{"compound": "AlLaLu₂O₆", "space_group": "No. 31", "method": "HISS", "computed VBM–CBM gap [eV]": 6.1}
{"compound": "Ce₂Si₇", "space_group": "No. 65", "system": "Sn_Si (4-fold site), 1 in 28", "method": "SCAN", "average DOS within approximately ±0.4 eV of the Fermi level [states/eV per atom]": 0.924}
{"compound": "ordered MgSe₀.₆S₀.₂Te₀.₂", "space_group": "No. 8", "method": "HSE06 hybrid DFT", "ΔHf [eV atom⁻¹]": -1.3}
{"compound": "CeFe₂P₂ (100) surface", "space_group": "No. 139", "system": "3.8 Å film", "method": "DFT (PBEsol)", "remark": "doubtful", "average DOS within approximately ±0.2 eV of the Fermi level [states/eV per atom]": 0.681}
{"compound": "STeW", "space_group": "No. 187", "system": "As_Te, 1 in 8", "method": "rev-vdW-DF2", "substitution energy [eV]": 0.1}
{"compound": "B2 BeCu (110) surface", "system": "20.7 Å film", "method": "HSE06 hybrid DFT", "remark": "doubtful: it includes the strain energy of another functional's geometry", "surface energy [J m-2]": 1.7}
{"compound": "CFe₂PSc", "space_group": "No. 63", "system": "neutral V_Fe, 30-atom cell, from the pure elements", "method": "DFT-LDA", "remark": "doubtful: it includes the strain energy of another functional's geometry", "energy of formation [eV]": 2.9}
{"compound": "CsTeTl", "space_group": "No. 156", "system": "Hg_Tl, 1 in 9", "method": "GW (G₀W₀@r2SCAN)", "computed energy separation between the highest filled and lowest empty states [eV]": 0.985}
{"compound": "MgS₃Zn₂", "space_group": "No. 119", "method": "r2SCAN meta-GGA", "cell length a [angstrom]": 3.869, "lattice parameter c [angstrom]": 16.46}
{"compound": "Cs2ThCl6", "space_group": "Fm-3m", "system": "(111) surface, 6.2 Å film", "method": "HSEsol", "remark": "doubtful: it includes the strain energy of another functional's geometry", "surface energy [J m-2]": 0.0}
{"compound": "Ag2CuAl2", "space_group": "R3m", "system": "neutral Ag-on-Cu antisite, 35-atom cell, from the pure elements", "method": "r2SCAN meta-GGA", "energy of formation [eV]": 0.1}
{"compound": "Al₃Co₂Ru", "space_group": "No. 123", "system": "neutral V_Co, 24-atom cell, from the pure elements", "method": "HSE06 hybrid DFT", "remark": "doubtful: it includes the strain energy of another functional's geometry", "energy of formation [eV]": 1.3}
{"compound": "Zr2IrP", "space_group": "P21/m", "system": "(001) surface, 7.1 Å film", "method": "r2SCAN meta-GGA", "surface energy [J m-2]": 1.8}
{"compound": "HfPt₂Si₂", "space_group": "No. 139", "system": "neutral V_Hf, 25-atom cell, from the pure elements", "method": "r2SCAN meta-GGA", "energy of formation [eV]": 1.8}
{"compound": "ordered InP₀.₃₇₅As₀.₆₂₅", "space_group": "No. 8", "system": "Pb_In (site 6 of 6), 1 in 16", "method": "r2SCAN meta-GGA", "substitution energy [eV]": 1.4}
{"compound": "Ag₂GeHgS₂Se₂", "space_group": "No. 42", "method": "r2SCAN meta-GGA", "remark": "doubtful: the gap is so narrow that the bands may be inverted", "CBM effective mass [m_0]": 0.05}
{"compound": "AgCuNiSn (010) surface", "space_group": "No. 40", "system": "8.9 Å film", "method": "SG4", "workfunction [eV]": 4.3}
{"compound": "ordered Tl₂Cd₀.₅Hg₀.₅SiTe₄", "space_group": "No. 111", "method": "HSE06 hybrid DFT", "ΔHf [eV atom⁻¹]": -0.3}
{"compound": "C₅Cr₂Hf₂W", "space_group": "No. 166", "system": "Mo_W, 1 in 4", "method": "r2SCAN+rVV10", "remark": "doubtful: it includes the strain energy of another functional's geometry", "substitution energy [eV]": -0.1}
{"compound": "HfZr4TiN6", "space_group": "P3m1", "system": "Mo substituting for Zr (site 1 of 4), 1 in 16", "method": "r2SCAN meta-GGA", "cell length a [angstrom]": 3.194, "lattice parameter c [angstrom]": 15.61, "⟨d⟩ from the doped site to its 6 NNs [angstrom]": 2.289, "relative change in volume per atom [%]": -0.692}
{"compound": "Ir₃MoTi₄", "space_group": "No. 139", "method": "r2SCAN+SOC", "average DOS within approximately ±0.2 eV of the Fermi level [states/eV per atom]": 0.506}
{"compound": "Cu₄GeP₃Sr₂", "space_group": "No. 115", "system": "As_P (4-fold site), 1 in 12", "method": "DFT (PBEsol)", "average DOS within approximately ±0.4 eV of the Fermi level [states/eV per atom]": 0.295}
{"compound": "Ag2CdGeS4", "space_group": "Pmn21", "system": "Bi substituting for Ge, 1 in 4", "method": "LC-ωPBE", "remark": "doubtful", "net magnetic moment of the simulation cell (spin only) [μ_B]": 0.250, "maximum local spin moment [μ_B]": 0.045}
{"compound": "MgVO3", "space_group": "Cmcm", "system": "(110) surface, 4.7 Å film", "method": "HSE06 hybrid DFT", "maximum local spin moment [μ_B]": 0.642}